crystal, case, theory, remark, net Bader charge on the adsorbate [e], work function change on adsorption [eV]
"AlMe2Cl adsorbed on bare tetragonal W2N(001), of the β-Mo2N type", "coverage 0.68 per nm², intact", r2SCAN+rVV10, "the surface is metastable, as it has a lower form", 0.00, -0.05